Computed values

We ran r²SCAN+rVV10 on antipolar orthorhombic (Pbca) ZrO2 with Bi on 18.8% of the cation sites and compensating vacancies on 4.69% of the O sites (stress-free, one quasi-random Zr26Bi6O61 cell) and found that its average effective coordination number of Bi is 5.4, its average length of bonds to Bi is 2.282 Å, its average effective coordination number of Zr is 6.5, its average length of bonds to Zr is 2.144 Å, its average effective coordination number of O is 3.2 and its average length of bonds to O is 2.155 Å.
When TiO2 (anatase, 8 f.u.) with Bi on 1 of the Ti sites and 1 H in interstitial positions (relaxed to zero stress, lowest-energy configuration sampled, SG P1) is calculated with r²SCAN+rVV10 (remark: not checked against measurements), the effective CN of Bi atoms is 5.7, the maximum deviation of bismuth from its ideal crystallographic position is 0.09 Å, the maximum deviation of oxygen from its ideal crystallographic position is 0.89 Å, the mean H–X distance (X = bonded atom) is 0.976 Å, the shortest H–X bond (X = any bonded atom) is 0.976 Å and the effective CN of H atoms is 1.